Simulation summary

Within r2SCAN, ZrCu3Al2 (space group #191) (remark: metallic, and in good metals electrons carry most of the heat) is found to have a bulk over shear modulus of 1.62, a longitudinal sound speed of 6.21 km/s, a transverse sound speed of 3.61 km/s, a mean sound speed of 4.01 km/s, a Debye temperature of 488 K and a minimum lattice thermal conductivity of 1.2 W/(m K). Y2Mn3FeSi4 (space group #115) was studied in r2SCAN (remark: metallic, and in good metals electrons carry most of the heat), where its bulk over shear modulus equals 1.43, its longitudinal sound speed equals 6.00 km/s, its transverse sound speed equals 3.61 km/s, its mean sound speed equals 4.00 km/s, its Debye temperature equals 469 K and its minimum lattice thermal conductivity equals 1.1 W/(m K). Ba2TaO3N (space group #71) was studied in r2SCAN, where its bulk over shear modulus equals 1.93, its longitudinal sound speed equals 5.25 km/s, its transverse sound speed equals 2.91 km/s, its mean sound speed equals 3.24 km/s, its Debye temperature equals 381 K and its minimum lattice thermal conductivity equals 0.96 W/(m K). Ca3SnSe4 (space group #65) was studied in r2SCAN+rVV10, where its bulk over shear modulus equals 1.62, its longitudinal sound speed equals 4.75 km/s, its transverse sound speed equals 2.76 km/s, its mean sound speed equals 3.07 km/s, its Debye temperature equals 307 K and its minimum lattice thermal conductivity equals 0.65 W/(m K). K2CeAlSi4O12 (space group #15) was studied in r2SCAN+U, where its bulk over shear modulus equals 1.59, its longitudinal sound speed equals 5.46 km/s, its transverse sound speed equals 3.19 km/s, its mean sound speed equals 3.54 km/s, its Debye temperature equals 423 K and its minimum lattice thermal conductivity equals 1.1 W/(m K). Within r2SCAN+U+rVV10, C2H6FeO6 (space group #14) is found to have a bulk over shear modulus of 2.52, a longitudinal sound speed of 4.47 km/s, a transverse sound speed of 2.28 km/s, a mean sound speed of 2.55 km/s, a Debye temperature of 360 K and a minimum lattice thermal conductivity of 1.1 W/(m K). La2Te2S (space group Cmc21) was studied in r2SCAN+rVV10, where its bulk over shear modulus equals 2.42, its longitudinal sound speed equals 3.74 km/s, its transverse sound speed equals 1.93 km/s, its mean sound speed equals 2.16 km/s, its Debye temperature equals 200 K and its minimum lattice thermal conductivity equals 0.41 W/(m K). ZrNb7 (space group #166) was studied in r2SCAN (remark: metallic, and in good metals electrons carry most of the heat), where its bulk over shear modulus equals 8.24, its longitudinal sound speed equals 4.71 km/s, its transverse sound speed equals 1.52 km/s, its mean sound speed equals 1.73 km/s, its Debye temperature equals 195 K and its minimum lattice thermal conductivity equals 0.61 W/(m K).